alpha-Al2O3 (R-3c), interstitial Si, charge +4, no free-carrier scattering, 1e20 defects/cm³, averaged over directions / PBEsol (partly with r²SCAN force constants) + T-matrix and Boltzmann transport (remark: the same calculation in r2SCAN missed its lab check on dopants that give free carriers; the defect's scattering is probably a little low) / lattice thermal conductivity κ$_L$ at 300 K with the defect modeled as a massless force-constant perturbation 26.6 W/m-K
elemental silicon-I, sulfur-tellurium pair ($\mathrm{S_{Si}}$–$\mathrm{Te_{Si}}$), charge +2, atom: S with 3 Si at 2.28 to 2.29 Å, part of the defect / r²SCAN ΔSCF (remark: such values missed their lab check, which had only other elements; one k-point can split like atoms by about 0.3 eV; less sure, as charge may have moved towards the hole) / S 2p BE shift referenced to the sulfur-on-silicon defect with charge 0 0.44 eV / final-state screening term in ΔE$_B$(S 2p) relative to S_Si(q = 0) 0.38 eV
gas-phase reaction Al(CH2CHCH2)(N(CH3)2)2 → AlH(CH2CHCH2)(N(CH3)2) + CH3NCH2 / rev-vdW-DF2//PBE0-D3(BJ) (remark: the same calculation in ωB97M-V missed its lab check on main-group barriers; the saddle lies below the separated products) / activation enthalpy ΔH‡ at 298 K, one step 147.9 kJ/mol
decomposition of surface-bound CH$_2$NH$_2$ to surface-bound CH$_2$NH and hydrogen adatom on Ni(111) / harmonic transition-state theory on optB88-vdW//rev-vdW-DF2 (remark: the same calculation in rev-vdW-DF2 missed its lab check on barriers) / lg(k$_{fwd}$/s⁻¹) at 200 °C 2.6 / lg(k$_{fwd}$/s⁻¹) at 300 °C 4.5 / lg(k$_{fwd}$/s⁻¹) at 400 °C 5.9 / log₁₀(k_−1/s⁻¹), reverse step, per site with θ = 1 for each reacting adsorbate, T = 300 °C 4.4
O* on Mo(110) with 3.6 pre-adsorbed Br* per nm², lateral cell area: 1.12 nm² / rev-vdW-DF2 / sum of net atomic Bader charges over the adsorbate -1.07 e / ΔWF on adsorption 0.07 eV / highest-frequency harmonic mode of the adsorbate 508 cm⁻¹
hydroxylated monoclinic HfO$_2$(-111) surface (2.3 terminal OH/nm², 2.3 bridging OH/nm²), C atom (in C6H15O3Si; bonded to 2 H, O and C; one of 3 alike) of the adsorbed product of the step O-H* + Si(OEt)4 → O-Si(OEt)3* + EtOH, adsorption density 0.76 nm⁻² / r²SCAN ΔSCF on r²SCAN+rVV10 geometries (remark: its lab check passed, but had no case like this; the product may have lower forms) / C 1s binding energy (referenced to the vacuum level of the adsorbate-free surface, calibrated to one measured line) 291.26 eV
Rh-site Cu at the [1-10] symmetric tilt Σ3 (112) grain boundary in CsCl-type RhAl, one solute per 0.87 nm² of boundary area / r²SCAN (remark: not checked against measurements) / Rice-Wang strengthening energy per solute atom (positive = strengthening, negative = embrittling), solute in its most stable site on either fracture surface -0.50 eV / change in the Griffith work of interfacial separation due to the solute (most stable site on either fracture surface) -0.09 J m-2 / solute segregation energy to the free surface of RhAl, substitutional bulk reference, most favourable site on either fracture surface (negative favours segregation) -1.25 eV
gaseous CrOCl4, name: tetrachlorooxochromium / r²SCAN-D4//ωB97X-D3(BJ) (remark: not checked against measurements; the double hybrid and the other functionals disagree) / vertical ionization energy 10.01 eV / adiabatic ionization potential with rearrangement of the cation 9.62 eV
amorphous Ga-Zn oxide (Ga:Zn = 2:1), Ga atom (bonded to 4 O; 3.37 Å from the defect) at an O vacancy holding one H (charge +1; as H on metal; the missing O was bonded to 3 Ga; nearest metals Ga at 1.9 Å, Ga at 2.4 Å, Ga at 2.6 Å, Ga at 3.0 Å and Zn at 3.3 Å) / r²SCAN (remark: such values missed their lab check; a learned potential made the glass; includes a lasting rearrangement of the glass) / ⁷¹Ga NMR quadrupolar coupling parameter C_Q 21.5 MHz / electric field gradient asymmetry parameter 0.49
ring-opening reaction of cyclo[C(CH)CCHCHCH]* to adsorbed CHCCHCHCHC over Pt(111) / rev-vdW-DF2 / carbon–carbon distance in the transition structure (bond being broken) 2.02 Å / ν‡ (magnitude of the imaginary frequency, fixed slab) 486 cm⁻¹ / Bader charge on the adsorbate in the transition state (net) -0.19 e / E$_{ZPE}$(TS) − E$_{ZPE}$(IS) -0.08 eV
a shorted capacitor of tetragonal (P4mm) KNbO3 (001) between Ir-ended IrAl(001) electrodes, 17 cation planes thick, ending in KO, CsCl-type IrAl strained to fit the film, abrupt single-domain model, at the interface that the polarization points toward / r²SCAN+rVV10 (remark: not checked against measurements; the electrode is strained by up to 6.1%) / density of atomic contacts across the interface between film-side O and electrode-side Ir 6.3 per nm² / min. contact length (film O to electrode Ir) 2.15 Å / average O(film)–Ir(electrode) bond length 2.15 Å / density of atomic contacts across the interface between film-side K and electrode-side Ir 31.7 per nm² / min. contact length (film K to electrode Ir) 2.67 Å / average K(film)–Ir(electrode) bond length 3.51 Å
CsCl-type IrGa (Pm-3m) / r²SCAN / unit cell dimension a 3.026 Å [experiment: a = 3.004 Å (CsCl type)]
amorphous InGaZnO_x (In/Ga/Zn molar ratio 1/2/1), O atom (neighbours Ga at 1.83 Å (which has 3 O), Ga at 1.90 Å (4 O), Zn at 2.04 Å (4 O); 2.46 Å from the defect) at an O vacancy holding two H (charge 0; as two H on metals; the missing O was bonded to 1 In, 2 Ga and 1 Zn; nearest metals Ga at 1.8 Å, Ga at 2.1 Å, In at 2.1 Å, Zn at 2.6 Å and Zn at 3.6 Å) / LAK on r²SCAN geometries (remark: such values missed their lab check; a learned potential made the glass) / oxygen-17 quadrupolar coupling C_Q 4.78 MHz / electric field gradient asymmetry parameter 0.44
SiO$_2$ on polar 4H-SiC surfaces, O atom (bonded to 2 Si at 1.62 to 1.63 Å with an angle of 145°; 3.5 Å from the defect's centre; 3.8 Å into the amorphous SiO2 from the interface at the Si face (0001) of 4H-SiC) at a Si dangling bond (backed by three O) (charge -1; 4.7 Å into the amorphous SiO2 from the interface at the Si face (0001) of 4H-SiC) in a stack / HSE06 ΔSCF (remark: atoms' shifts narrowly missed their lab check; one small model of the interface) / O 1s binding energy shift relative to the average inside the defect-free amorphous SiO$_2$ -1.11 eV
polar orthorhombic (Pca21) Hf0.5Zr0.5O2 with uncompensated vacancies on 3.12% of the O sites, stress-free, one quasi-random Hf16Zr16O62 cell / LDA (remark: not checked against measurements) / calculated energy gap (counting any defect levels) 1.4 eV
reaction Si(CH3)2(OCH(CH2N(CH3)2)(CH3))* → dmap* + Si(CH3)2* on Cu(111), dmap: 1-dimethylamino-2-propoxide / rev-vdW-DF2 (remark: this method missed its lab check) / barrier height from the adsorbed reactant to the transition state 1.14 eV
amorphous InGaZnO_x (In/Ga/Zn molar ratio 4/1/1), O atom (bonded to 2 In and 1 Ga; 3.09 Å from the defect) at an O vacancy holding one H (charge -1; as H on metal; the missing O was bonded to 1 In and 2 Ga; nearest metals Zn at 1.7 Å, In at 1.8 Å, In at 2.3 Å, In at 2.4 Å and Ga at 3.5 Å) / LAK on r²SCAN geometries (remark: such values missed their lab check; a learned potential made the glass; metals trap two of the electrons, and in HSE06 such forms are almost never as stable as charge +1) / oxygen-17 quadrupolar coupling C_Q 3.53 MHz
Ta(HN(CH3)2)(N(CH3)2)2N adsorbed on N-terminated ε-TaN(10-11) / r²SCAN+rVV10//rev-vdW-DF2 (remark: the same calculation in rev-vdW-DF2 missed its lab check) / ΔE$_{form}$ (ref. Ta(s), CH$_4$(g), NH$_3$(g), H$_2$(g)) 0.70 eV
ruthenium monoaluminide (Pm-3m), unsupported 0.63-nm-thick nanosheet with (110) faces, made, slab of 3 atomic layers, ordered O adlayer (7.9 atoms/nm²) on the top surface, 300 K, transport along [001], projected onto atomic spheres / r²SCAN (remark: magnetic here, unlike the bulk, perhaps spuriously; functionals differ widely on its moments) / G$_{ads}$/G$_{total}$ (ballistic, adsorbed O) 1.9 % / ballistic conductance projected onto layer 1 from the top (Al + Ru), normalized to the total 32.3 % / ballistic conductance projected onto layer 2 from the top (Al + Ru), normalized to the total 37.1 % / ballistic conductance projected onto layer 3 from the top (Al + Ru), normalized to the total 28.7 %
c-diindium trioxide, gallium-oxygen pair ($\mathrm{Ga_{In}}$–$\mathrm{O_{i}}$), charge 0, on the In site with 6 O at 2.13 to 2.23 Å, atom: In with 7 O at 2.15 to 2.27 Å, 2.3 Å from the defect / r²SCAN / net Bader charge on In in the ground state 1.98 e / change in In Bader charge relative to the perfect crystal 0.04 e
surface reaction RhCl(PF3)2(ads) + AlH2(ads) → Rh(PF3)2(ads) + AlH2Cl(ads) on Rh(111) / optB88-vdW//rev-vdW-DF2 (remark: the same calculation in rev-vdW-DF2 missed its lab check; a bond is so stretched that an adsorbate may be little more than its pieces) / activation energy E$_a$ (reference: reactants adsorbed separately) 0.20 eV
indium gallium zinc oxide (P2/m), tungsten-vacancy pair ($\mathrm{W_{In}}$–$\mathrm{V_{In}}$), Ga and Zn ordered in rows, charge +2, spin 1, on the In site with 6 O at a mean 2.19 Å and the In site with 6 O at a mean 2.19 Å, about C2 symmetry, nucleus: In with 6 O at 2.11 to 2.22 Å, 2.22 Å from the atom with the most spin, mean of 2 alike / DD-PBE0 on HSE06 geometries (remark: the isotropic part lacks core polarization) / isotropic hyperfine coupling constant a$_{iso}$ for ¹¹⁵In -40.5 MHz / anisotropic ¹¹⁵In hyperfine interaction constant b (A∥ = a + 2b) -1.11 MHz
dissociative electron attachment to gas-phase ScCl$_2$Br yielding Br⁻ and ScCl$_2$ / r²SCAN-D4//ωB97X-D3(BJ) (remark: not checked against measurements) / thermodynamic energy threshold E$_{thr}$ at 0 K 1.31 eV
non-crystalline Ta$_2$O$_5$ with 4.7 surface OH groups per square nanometer, reaction O-H* + Hf(MeCp)2Me(OMe) → O-Hf(MeCp)2Me* + MeOH (Hf(MeCp)2Me(OMe) = methoxo(methyl)bis(methylcyclopentadienyl)hafnium), slab cell with a surface area of 1.27 nm² / HSE06-D3(BJ)//r²SCAN+rVV10 (remark: r2SCAN+rVV10 missed its lab check on barriers; one patch of a glass that a learned potential made; the adsorbed molecule has a nearly broken bond; the slab has a lower form) / reaction barrier from the adsorbed state 0.75 eV
non-crystalline SiO$_2$ with 4.1 surface OH groups per square nanometer, bis(ethylcyclopentadienyl)ruthenium adsorbed on a full inhibitor layer of trimethoxy(phenyl)silane (bound by SiPh(OMe)3 + H* → SiC8H11O2* + CH4O; 2.1 per nm²), slab cell with a surface area of 1.45 nm² / HSE06-D3(BJ)//r²SCAN+rVV10 (remark: not checked against measurements; one patch of a glass that a learned potential made; the slab has a lower form) / molecular ΔE$_{ads}$ (negative for binding) -0.77 eV
clean Si0.75Ge0.25(001)-2×1, strained to the lattice of Si (−1.0%), reaction SiH3CH3(g) → SiH2CH3* + H* (dissociative adsorption) at the two atoms of one dimer (bare Ge and bare Ge), 2.36 nm² cell / transition-state theory on RPBE//r²SCAN+rVV10 (remark: r2SCAN+rVV10 missed its lab check on barriers; one random arrangement of the alloy) / log₁₀ of the rate of crossing the barrier from the gas, per free site, in s⁻¹, at p = 1 Torr and T = 400 °C -4.0 / log₁₀ of the rate of crossing the barrier from the gas, per free site, in s⁻¹, at p = 1 Torr and T = 600 °C -2.5 / log₁₀ of the rate of crossing the barrier from the gas, per free site, in s⁻¹, at p = 1 Torr and T = 800 °C -1.6 / log₁₀ of the rate of crossing the barrier from the gas, per free site, in s⁻¹, at p = 1 Torr and T = 1000 °C -0.9
pair of neutral Tc and Ag atoms in vacuum, lowest-lying state found, measured from the free-atom dissociation limit / scalar-relativistic MP2 (remark: not checked against measurements; less sure, as one determinant describes the pair poorly) / interaction energy ΔE$_{int}$ at 0.45 Å 3953.4 eV / interaction energy ΔE$_{int}$ at 1.4 Å 34.83 eV / interaction energy ΔE$_{int}$ at 1.6 Å 14.99 eV / interaction energy ΔE$_{int}$ at 2.4 Å -1.073 eV
pair of neutral Zn and Cs atoms in vacuum, Φ = V/V$_C$, with V$_C$ the bare-nucleus Coulomb repulsion, lowest electronic state found / scalar-relativistic r²SCAN (remark: not checked against measurements) / V(r)/[Z₁Z₂e²/(4πε₀r)] at a separation of 1.3 Å 0.00285 / V(r)/[Z₁Z₂e²/(4πε₀r)] at a separation of 1.4 Å 0.00213 / V(r)/[Z₁Z₂e²/(4πε₀r)] at a separation of 1.5 Å 0.00160 / V(r)/[Z₁Z₂e²/(4πε₀r)] at a separation of 1.6 Å 0.00121 / V(r)/[Z₁Z₂e²/(4πε₀r)] at a separation of 1.8 Å 0.000715 / V(r)/[Z₁Z₂e²/(4πε₀r)] at a separation of 2 Å 0.000440
reaction B(SiH$_3$)Cl$_2$(g) → B(SiH$_3$)Cl(g) + Cl(g) / CCSD(T)//ωB97X-D3(BJ) (remark: not checked against measurements) / 0 K bond dissociation energy 5.03 eV
adsorbate-free anatase TiO$_2$(101), ordered monolayer of the amine C4H11N (R-NH2 → RNH2*, R = butyl) / BEEF-vdW on rev-vdW-DF2 geometries (remark: not checked against measurements; a small difference, which magnifies errors) / differential reaction energy per molecule from 2.58 to 3.45 molecules/nm² (negative = favorable) -1.1 eV / differential reaction energy per molecule from 3.45 to 5.17 molecules/nm² (negative = favorable) -0.8 eV
bare (0001)-oriented ruthenium surface, surface Ru atom (bonded to 9 Ru, and to Mo of the adsorbate; level with the adsorbate-free surface's top heavy atom) beside the adsorbed product of the step MoCl4* → MoCl3* + Cl* (earlier: MoCl5 dissociates at its bond to Cl), adsorption density 0.99 nm⁻² / r²SCAN on r²SCAN+rVV10 geometries (remark: the product may have lower forms) / net Bader charge of the ruthenium atom in the ground state -0.09 e / final-state Bader charge of Ru, including the core-hole charge -0.40 e
gas-phase EI fragmentation pathway Si$_2$F$_6$ + e⁻ → SiF$_3$SiF$_2$ + F⁺ + 2e⁻, parent molecule: hexafluorodisilane / ωB97M-V//ωB97X-D3(BJ) (remark: not checked against measurements) / thermodynamic energy threshold E$_{thr}$ at 0 K 24.25 eV